Calculated properties

the intermediate in the aqueous cleavage of the Ga-Sb bond of Ga(OH)2(H2O)-SbH2 (a cluster model of GaSb) by HBr, 3 further explicit waters, etchant at 1 mol/L, its parts already together, direct path with no adduct; at this point: with the bond whole and no new group other than water on the metal by B3LYP-D4/C-PCM → Ga–Sb_LG distance (LG: leaving group) 2.668 Å
OH-terminated amorphous HfO₂ (6.7 OH nm⁻²), reaction O-H* + SiMe2(NMe2)2 → O-SiMe2(NMe2)* + HNMe2 (SiMe2(NMe2)2 = bis(dimethylamino)dimethylsilane), lateral cell area: 1.19 nm² by r²SCAN+rVV10 (remark: not checked against measurements; one patch of a glass that a learned potential made) → ΔE_rxn (separated reactants → adsorbed products) -1.39 eV
amorphous Si3N4 with 4.3 NH2 and 4.3 NH per nm², reaction MoO2Br2 → MoO2Br2* (in which the surface's Si-N bond parts) at a full inhibitor layer of acetylacetone (enol) (bound by Hacac + NH2* → C5H7O2* + NH3; 3.4 per nm²), less one molecule per cell,, 1.16 nm² cell, gas at 10 Pa by transition-state theory on optB88-vdW//r²SCAN+rVV10 (remark: not checked against measurements; an unconfirmed saddle; its edge-sharing tetrahedra may be unusually reactive; one patch of a glass that a learned potential made; the slab has a lower form; with estimated vibrations) → log10 of the site-normalised net rate (s⁻¹) at 250 °C, parallel reactions not considered -9.6, log10 of the site-normalised net rate (s⁻¹) at 400 °C, parallel reactions not considered -7.5, log10 of the site-normalised net rate (s⁻¹) at 550 °C, parallel reactions not considered -6.9
amorphous InGaZnO_x (In/Ga/Zn molar ratio 2/1/1), O atom (bonded to 2 In and 1 Zn; 2.97 Å from the defect) at interstitial H (charge -1; as a hydroxyl; nearest metals Zn at 2.4 Å, Zn at 2.5 Å, In at 2.6 Å, In at 2.8 Å and In at 3.0 Å) by r²SCAN (remark: not checked against measurements; a learned potential made the glass; metals trap two of the electrons, and in HSE06 such forms are almost never as stable as charge +1; without the cell's charged background, about 0.2 eV higher per unit of positive charge; with the core hole its sign may differ) → initial-state O 1s core-level binding energy shift relative to the O average in the defect-free film -0.43 eV, O 1s binding energy shift in the initial-state approximation, relative to the same atom without the defect -0.16 eV
Ir₃Y₂Si₅ in No. 72, r2SCAN-relaxed structure, c < a < b by HSE06 → ballistic conductance per unit area across the (001) plane 0.290 ×10¹⁵ S/m², ballistic conductance per unit area across the (100) plane 0.220 ×10¹⁵ S/m², ballistic conductance per unit area across the (010) plane 0.247 ×10¹⁵ S/m², ballistic conductance per unit area across the (110) plane 0.243 ×10¹⁵ S/m², ballistic conductance per unit area across the (101) plane 0.279 ×10¹⁵ S/m², ballistic conductance per unit area across the (011) plane 0.283 ×10¹⁵ S/m²
Ti(HCl)(NH₂)Cl₂* on N/Ti-terminated TiN(100) by RPBE//rev-vdW-DF2 (remark: the same calculation in rev-vdW-DF2 missed its lab check) → formation energy relative to Ti(s), HCl(g), NH₃(g) and H₂(g) -3.88 eV
hydrogenated amorphous silicon carbide (SiC:H) with 42% H (modelled as Si40C44H60), reaction Si-C + H2O → Si-OH + H-C of one molecule with one Si-C bond, at one 1.91 Å bond picked for a low product, with the attacked Si bonded to 1 H and 3 C, and the leaving C to 1 H and 3 Si at angles of 101°, 103° and 131° to the bond by r²SCAN on r²SCAN+rVV10 geometries (remark: not checked against measurements; the glass is a bond-switching model) → encounter complex energy relative to the infinitely separated molecule and glass 0.00 eV
wurtzite-type GaN with magnesium substituted on 16.7% and titanium on 16.7% of the cation sites, cell relaxed to zero stress, single Ga₃₂Mg₈Ti₈N₄₈ SQS, lowest-energy polarization inversion path found with no imposed uniformity, 48 f.u. by r²SCAN+rVV10 → volume per cation at the transition state 23.76 Å3, axial ratio c/a at the transition state 1.602, calculated Eg (at the transition state) 1.79 eV
amorphous In-Zn oxide (In:Zn = 5:1), O atom (bonded to 3 In and 1 Zn; 3.86 Å from the defect) at an O vacancy holding one H (charge +1; as H on metal; the missing O was bonded to 4 In and 1 Zn; nearest metals Zn at 1.9 Å, In at 2.4 Å, In at 2.6 Å, In at 2.8 Å and In at 2.8 Å) by r²SCAN (remark: not checked against measurements; a learned potential made the glass; without the cell's charged background, about 0.2 eV higher per unit of positive charge; with the core hole its sign may differ) → initial-state O 1s core-level binding energy shift relative to the O average in the defect-free film 0.48 eV, O 1s binding energy shift in the initial-state approximation, relative to the same atom without the defect 0.15 eV
ZrO₂ + 18.8 at.% Bi (cation basis), orthorhombic Pbca, antipolar, with 4.69% of O sites empty to balance the dopant charge, no applied stress, one SQS realization with cell contents Zr₂₆Bi₆O₆₁ by r²SCAN+rVV10 (remark: not checked against measurements; a more distorted form of the stress-free polar phase is lower) → energy above the polar orthorhombic phase (Pca2_1) -0.5 meV per formula unit
bare Ru(0001), surface Ru atom (bonded to 9 Ru, and to 2 C of the adsorbate; 0.2 Å above the adsorbate-free surface's top heavy atom) beside intact adsorbed tricarbonyl(1,3-cyclohexadiene)ruthenium, coverage 0.99 per nm² by r²SCAN on r²SCAN+rVV10 geometries (remark: at best metastable, as a reacted form is lower) → Bader charge on Ru in the ground state 0.15 e, Q_Bader of Ru (final state, incl. core-hole charge) -0.14 e
amorphous InGaZnO_x (In/Ga/Zn molar ratio 3/1/1), In atom (neighbours O at 2.12, 2.30, 2.30, 2.35 and 2.35 Å; H at 1.74 Å; nearest metal In at 3.01 Å; 1.74 Å from the defect) at interstitial H (charge -1; as H on metal; nearest metals In at 1.7 Å, In at 2.1 Å, In at 3.1 Å, In at 3.5 Å and Ga at 4.0 Å) by r²SCAN (remark: not checked against measurements; a learned potential made the glass; usually not the lowest form at this charge; includes a lasting rearrangement of the glass; without the cell's charged background, about 0.2 eV higher per unit of positive charge; with the core hole its sign may differ) → initial-state In 1s core-level binding energy shift relative to the In average in the defect-free film 0.23 eV, In 1s binding energy shift in the initial-state approximation, relative to the same atom without the defect 0.15 eV
amorphous SiO₂ with a surface OH density of 4.1 nm⁻², N atom (in a molecule with no bond to the surface; bonded to 2 C and Si) of intact adsorbed SiH(NMe2)3, adsorption density 0.69 nm⁻² by PBEsol ΔSCF on r²SCAN+rVV10 geometries (remark: its lab check passed, but had no case like this; one small patch, and a learned potential made the glass; the surface is metastable, as it has a lower form) → nitrogen 1s ionisation energy referred to the adsorbate-free surface's vacuum level after calibration against a single measured line 404.10 eV
o-Hf₀.₅Zr₀.₅O₂(100) on a-Al₂O₃, model's 2 O atoms bonded to two Al in the amorphous Al2O3 in a stack by PBEsol on HSE06 geometries (remark: atoms' shifts narrowly missed their lab check; one small model of the interface; the alloy is an ordered stand-in; includes this model's interface dipole) → mean initial-state O 1s binding-energy shift (relative to the mean line inside the orthorhombic Hf0.5Zr0.5O2) -1.31 eV, lowest initial-state O 1s binding-energy shift (relative to the mean line inside the orthorhombic Hf0.5Zr0.5O2) -1.37 eV, highest initial-state O 1s binding-energy shift (relative to the mean line inside the orthorhombic Hf0.5Zr0.5O2) -1.25 eV
the gas-phase dissociation SOF⁺ → SO + F⁺ by ωB97M-V//ωB97X-D3(BJ) (remark: not checked against measurements) → dissociation energy at 0 K 11.40 eV
wurtzite Al₀.₆₇Sc₀.₃₃N doped with 16.7% Ga on the cation sites, (0001) growth plane, 0% biaxial strain, disorder represented by a single quasi-random Al₂₄Sc₁₆Ga₈N₄₈ supercell by r²SCAN+rVV10 → effective CN of N 3.8, mean bond length around N 1.956 Å